Computed values

Task: estimate the DFT-PBEsol result for NbPt3 [P21/m] (at 15 gigapascals).
Answer: electronic DOS in a window of about ±0.4 eV centered on the Fermi energy 0.499 states/eV per atom

Q: What does DFT (LDA) give for PbPd [Pnma] (using the PdSn cell parameters)?
A: The electronic DOS in a window of about ±0.4 eV centered on the Fermi energy is 0.306 states/eV per atom.

Task: estimate the hybrid DFT (HSE06) result for CrRh2 [Pnma].
Answer: electronic DOS in a window of about ±0.4 eV centered on the Fermi energy 0.582 states/eV per atom

Task: estimate the WC result for AsRh6Sn3Sr [P-6m2].
Answer: electronic DOS in a window of about ±0.4 eV centered on the Fermi energy 0.460 states/eV per atom

Q: What does r²SCAN+rVV10 give for GePd2Si3 [Pn-3m]?
A: The electronic DOS in a window of about ±0.4 eV centered on the Fermi energy is 0.284 states/eV per atom.

Task: estimate the PBEsol+SOC result for Li3Na3NiO6Zn2 [P31m] (remark: doubtful: the average over energy may be far from the value at the Fermi level itself, and can even change the other way).
Answer: electronic DOS in a window of about ±0.4 eV centered on the Fermi energy 0.254 states/eV per atom

Task: estimate the DFT-PBEsol result for N8Ti3Y5 [R-3m].
Answer: electronic DOS in a window of about ±0.4 eV centered on the Fermi energy 0.268 states/eV per atom, Hill shear modulus 149.1 GPa, Hill Young's modulus EH 360.9 GPa, C11 391.9 GPa, C12 105.6 GPa and C13 116.3 GPa

Task: estimate the DFT (r2SCAN) result for Mo2Ta3W6 [C2/m].
Answer: electronic DOS in a window of about ±0.4 eV centered on the Fermi energy 0.417 states/eV per atom

Task: estimate the DFT (r2SCAN) result for C2MnY [Cmcm] (+−+− spin arrangement).
Answer: electronic DOS in a window of about ±0.4 eV centered on the Fermi energy 0.296 states/eV per atom and largest atomic spin magnetic moment 1.900 μB

Task: estimate the DFT (r2SCAN) result for CdMg3O6Pb [R3m] (using the Mg3CdSnO6 cell parameters).
Answer: electronic DOS in a window of about ±0.4 eV centered on the Fermi energy 0.392 states/eV per atom

Task: estimate the rMGGAC result for Al2Ba3Se6 [I4/mmm].
Answer: electronic DOS in a window of about ±0.4 eV centered on the Fermi energy 0.061 states/eV per atom

Q: What does DFT (LDA) give for Li2ReS3 [R-3c]?
A: The electronic DOS in a window of about ±0.4 eV centered on the Fermi energy is 0.468 states/eV per atom.

Q: What does hybrid DFT (HSE06) give for Fe12La [I4/mmm]?
A: The electronic DOS in a window of about ±0.4 eV centered on the Fermi energy is 0.513 states/eV per atom, the degree of spin polarisation around EF is -54.96 % and the largest atomic spin magnetic moment is 3.115 μB.

Task: estimate the DFT (LDA) result for Al3N2Sc9 [P-3m1] (at 12 gigapascals) (remark: doubtful: the average over energy may be far from the value at the Fermi level itself, and can even change the other way).
Answer: electronic DOS in a window of about ±0.4 eV centered on the Fermi energy 0.700 states/eV per atom

Task: estimate the DFT (r2SCAN) result for Co3Ni3PtRu [Fmmm].
Answer: electronic DOS in a window of about ±0.4 eV centered on the Fermi energy 0.860 states/eV per atom, degree of spin polarisation around EF -50.77 % and largest atomic spin magnetic moment 2.092 μB

Task: estimate the TASK result for Ca4Co3Ir3Pb2 [R-3m] ((0001) plane strained biaxially by +3%).
Answer: electronic DOS in a window of about ±0.4 eV centered on the Fermi energy 0.637 states/eV per atom, degree of spin polarisation around EF -33.19 % and largest atomic spin magnetic moment 1.947 μB